{"formula": "intermetallic Ru₃Cu₂Al₅", "sg": "P2/m", "xc": "PBEsol", "polycrystalline shear modulus in the Voigt-Reuss-Hill approximation [GPa]": 104.2, "VRH Young's modulus [GPa]": 262.4, "Poisson's ratio (Voigt–Reuss–Hill average)": 0.259, "polycrystalline longitudinal sound velocity [km/s]": 6.675, "aggregate shear-wave velocity V_S [km/s]": 3.808, "θ_D from elastic constants [K]": 535.1}
{"formula": "intermetallic TiCuAl", "sg": "P6₃/mmc", "xc": "EAM (force field)", "remark": "doubtful: it relaxed to a cell whose proportions differ from the given one's by over 8%", "polycrystalline shear modulus in the Voigt-Reuss-Hill approximation [GPa]": 18.46, "VRH Young's modulus [GPa]": 49.96, "elastic modulus C11 [GPa]": 76.14, "elastic modulus C12 [GPa]": 47.23, "elastic modulus C13 [GPa]": 27.87, "elastic modulus C33 [GPa]": 166.6}
{"formula": "ScIn3Se6", "sg": "R3", "xc": "SevenNet-l3i5 (machine-learned potential)", "polycrystalline shear modulus in the Voigt-Reuss-Hill approximation [GPa]": 14.76, "VRH Young's modulus [GPa]": 40.65, "elastic modulus C11 [GPa]": 81.51, "elastic modulus C12 [GPa]": 47.59, "elastic modulus C13 [GPa]": 40.32, "elastic modulus C33 [GPa]": 78.58}
{"formula": "MgCd3Se4", "sg": "Cm", "xc": "PET-OMAD-S (machine-learned potential)", "polycrystalline shear modulus in the Voigt-Reuss-Hill approximation [GPa]": 13.18, "VRH Young's modulus [GPa]": 36.31, "ω_max(Γ) of the simulation cell [cm^-1]": 271.8, "mixing energy relative to CdSe and MgSe in the P63mc structure [meV/atom]": 2.538, "Poisson's ratio (Voigt–Reuss–Hill average)": 0.378, "polycrystalline longitudinal sound velocity [km/s]": 3.633}
{"formula": "intermetallic HfTi₂In", "sg": "Pmmm", "xc": "PET-MAD-S 1.6 (machine-learned potential)", "polycrystalline shear modulus in the Voigt-Reuss-Hill approximation [GPa]": 44.39, "VRH Young's modulus [GPa]": 115.2, "Poisson's ratio (Voigt–Reuss–Hill average)": 0.297, "polycrystalline longitudinal sound velocity [km/s]": 4.312, "aggregate shear-wave velocity V_S [km/s]": 2.315, "θ_D from elastic constants [K]": 285.9}
{"formula": "ordered LaCuGe₀.₅Sn₀.₅", "sg": "P6̄m2", "xc": "PET-OMAD-S (machine-learned potential)", "polycrystalline shear modulus in the Voigt-Reuss-Hill approximation [GPa]": 30.59, "VRH Young's modulus [GPa]": 80.00, "Poisson's ratio (Voigt–Reuss–Hill average)": 0.308, "polycrystalline longitudinal sound velocity [km/s]": 3.873, "aggregate shear-wave velocity V_S [km/s]": 2.041, "θ_D from elastic constants [K]": 240.8}
{"formula": "B₄AsP₃", "sg": "Cm", "xc": "PET-OMAD-S (machine-learned potential)", "polycrystalline shear modulus in the Voigt-Reuss-Hill approximation [GPa]": 126.3, "VRH Young's modulus [GPa]": 297.1, "ω_max(Γ) of the simulation cell [cm^-1]": 768.9, "mixing energy relative to BAs and BP in the P63mc structure [meV/atom]": 13.04, "Poisson's ratio (Voigt–Reuss–Hill average)": 0.176, "Vickers hardness (empirical model) [GPa]": 19.07}
{"formula": "ordered In₀.₂₅Ga₀.₇₅Te₀.₇₅S₀.₂₅", "sg": "P3m1", "xc": "rVV10", "polycrystalline shear modulus in the Voigt-Reuss-Hill approximation [GPa]": 14.56, "VRH Young's modulus [GPa]": 37.10, "elastic modulus C11 [GPa]": 65.93, "elastic modulus C12 [GPa]": 18.40, "elastic modulus C13 [GPa]": 12.83}
{"formula": "ordered Ba₀.₂₅Sr₀.₇₅S", "sg": "Cmmm", "xc": "PET-OMAD-S+D3(BJ) (machine-learned potential)", "polycrystalline shear modulus in the Voigt-Reuss-Hill approximation [GPa]": 31.27, "VRH Young's modulus [GPa]": 78.86, "Poisson's ratio (Voigt–Reuss–Hill average)": 0.261, "polycrystalline longitudinal sound velocity [km/s]": 4.874, "aggregate shear-wave velocity V_S [km/s]": 2.771, "θ_D from elastic constants [K]": 305.9}
{"formula": "ordered Ge₀.₂Si₀.₈C", "sg": "Imm2", "xc": "r2SCAN", "polycrystalline shear modulus in the Voigt-Reuss-Hill approximation [GPa]": 194.6, "VRH Young's modulus [GPa]": 450.6, "Poisson's ratio (Voigt–Reuss–Hill average)": 0.158, "Vickers hardness (empirical model) [GPa]": 29.39, "polycrystalline longitudinal sound velocity [km/s]": 11.19}
{"formula": "scandium nitride Sc₃N₂", "sg": "P3̄m1", "xc": "PET-OMat-S (machine-learned potential)", "polycrystalline shear modulus in the Voigt-Reuss-Hill approximation [GPa]": 66.94, "VRH Young's modulus [GPa]": 169.0, "elastic modulus C11 [GPa]": 276.2, "elastic modulus C12 [GPa]": 70.92, "elastic modulus C13 [GPa]": 41.34, "elastic modulus C33 [GPa]": 219.9}
{"formula": "BaAl2S4", "sg": "I422", "xc": "PBEsol+SOC", "polycrystalline shear modulus in the Voigt-Reuss-Hill approximation [GPa]": 21.11, "VRH Young's modulus [GPa]": 53.07, "elastic modulus C11 [GPa]": 58.92, "elastic modulus C12 [GPa]": 18.74, "elastic modulus C13 [GPa]": 18.97}
{"formula": "Cd3MgS3Te", "sg": "P3m1", "xc": "PET-OMAD-S (machine-learned potential)", "polycrystalline shear modulus in the Voigt-Reuss-Hill approximation [GPa]": 14.91, "VRH Young's modulus [GPa]": 40.83, "elastic modulus C11 [GPa]": 71.35, "elastic modulus C12 [GPa]": 43.98, "elastic modulus C13 [GPa]": 39.24, "elastic modulus C33 [GPa]": 80.72}
{"formula": "Hg₇Se₂Te₅", "sg": "R3m", "xc": "PET-MAD-S 1.6 (machine-learned potential)", "polycrystalline shear modulus in the Voigt-Reuss-Hill approximation [GPa]": 10.81, "VRH Young's modulus [GPa]": 29.76, "elastic modulus C11 [GPa]": 59.34, "elastic modulus C12 [GPa]": 31.64, "elastic modulus C13 [GPa]": 27.44, "elastic modulus C33 [GPa]": 68.42}
{"formula": "lanthanum silicide La₅Si", "sg": "Cmmm", "xc": "PET-OMat-S (machine-learned potential)", "polycrystalline shear modulus in the Voigt-Reuss-Hill approximation [GPa]": 17.50, "VRH Young's modulus [GPa]": 45.24, "Poisson's ratio (Voigt–Reuss–Hill average)": 0.293, "polycrystalline longitudinal sound velocity [km/s]": 3.070, "aggregate shear-wave velocity V_S [km/s]": 1.661, "θ_D from elastic constants [K]": 174.7}
{"formula": "TaIr2Cu", "sg": "P4/mmm", "xc": "SevenNet-l3i5 (machine-learned potential)", "polycrystalline shear modulus in the Voigt-Reuss-Hill approximation [GPa]": 77.38, "VRH Young's modulus [GPa]": 212.5, "elastic modulus C11 [GPa]": 386.2, "elastic modulus C12 [GPa]": 178.6, "elastic modulus C13 [GPa]": 259.5, "elastic modulus C33 [GPa]": 359.0}
{"formula": "cadmium zinc telluride CdZn₂Te₃", "sg": "C222₁", "xc": "PET-OMat-S (machine-learned potential)", "polycrystalline shear modulus in the Voigt-Reuss-Hill approximation [GPa]": 18.45, "VRH Young's modulus [GPa]": 47.90, "Poisson's ratio (Voigt–Reuss–Hill average)": 0.298, "polycrystalline longitudinal sound velocity [km/s]": 3.423, "aggregate shear-wave velocity V_S [km/s]": 1.837, "θ_D from elastic constants [K]": 193.0}
{"formula": "cadmium platinum silicide Cd₂Pt₃Si", "sg": "R3̄m", "xc": "PBEsol", "polycrystalline shear modulus in the Voigt-Reuss-Hill approximation [GPa]": 62.36, "VRH Young's modulus [GPa]": 167.7, "elastic modulus C11 [GPa]": 275.2, "elastic modulus C12 [GPa]": 127.8, "elastic modulus C13 [GPa]": 123.6, "elastic modulus C33 [GPa]": 324.2}
{"formula": "Na2ZnSnSe2S2", "sg": "C2", "xc": "PBEsol", "polycrystalline shear modulus in the Voigt-Reuss-Hill approximation [GPa]": 6.19, "VRH Young's modulus [GPa]": 17.30, "ω_max(Γ) of the simulation cell [cm^-1]": 322.7, "mixing energy relative to Na₂ZnSnS₄ and Na₂ZnSnSe₄ in the I4̄2m structure [meV/atom]": 1.755, "Poisson's ratio (Voigt–Reuss–Hill average)": 0.397, "polycrystalline longitudinal sound velocity [km/s]": 3.174}
{"formula": "ordered In₀.₄Ga₀.₄Al₀.₂As", "sg": "Imm2", "xc": "PET-OMAD-S (machine-learned potential)", "polycrystalline shear modulus in the Voigt-Reuss-Hill approximation [GPa]": 29.58, "VRH Young's modulus [GPa]": 76.04, "Poisson's ratio (Voigt–Reuss–Hill average)": 0.285, "Vickers hardness (empirical model) [GPa]": 4.467, "polycrystalline longitudinal sound velocity [km/s]": 4.370, "aggregate shear-wave velocity V_S [km/s]": 2.396}
{"formula": "Ba₃PbSbSe₂Br", "sg": "Immm", "xc": "PET-OMAD-S (machine-learned potential)", "polycrystalline shear modulus in the Voigt-Reuss-Hill approximation [GPa]": 14.71, "VRH Young's modulus [GPa]": 38.55, "ω_max(Γ) of the simulation cell [cm^-1]": 133.1, "Poisson's ratio (Voigt–Reuss–Hill average)": 0.310, "polycrystalline longitudinal sound velocity [km/s]": 3.075, "aggregate shear-wave velocity V_S [km/s]": 1.612}
{"formula": "ordered In₀.₂₅Al₀.₇₅P₀.₂₅Sb₀.₇₅", "sg": "R3m", "xc": "PET-OMat-S (machine-learned potential)", "polycrystalline shear modulus in the Voigt-Reuss-Hill approximation [GPa]": 27.70, "VRH Young's modulus [GPa]": 70.46, "elastic modulus C11 [GPa]": 94.41, "elastic modulus C12 [GPa]": 34.74, "elastic modulus C13 [GPa]": 26.79, "elastic modulus C33 [GPa]": 97.54}
{"formula": "intermetallic MgCoGa", "sg": "I4mm", "xc": "SevenNet-0 (machine-learned potential)", "remark": "doubtful: it relaxed to a cell whose proportions differ from the given one's by over 8%", "polycrystalline shear modulus in the Voigt-Reuss-Hill approximation [GPa]": 27.87, "VRH Young's modulus [GPa]": 75.80, "elastic modulus C11 [GPa]": 145.2, "elastic modulus C12 [GPa]": 77.53, "elastic modulus C13 [GPa]": 83.04, "elastic modulus C33 [GPa]": 84.81}
{"formula": "Mg3Zn3S5Se", "sg": "P3m1", "xc": "PET-OMAD-S (machine-learned potential)", "polycrystalline shear modulus in the Voigt-Reuss-Hill approximation [GPa]": 21.85, "VRH Young's modulus [GPa]": 58.69, "elastic modulus C11 [GPa]": 95.02, "elastic modulus C12 [GPa]": 50.04, "elastic modulus C13 [GPa]": 40.75, "elastic modulus C33 [GPa]": 107.3}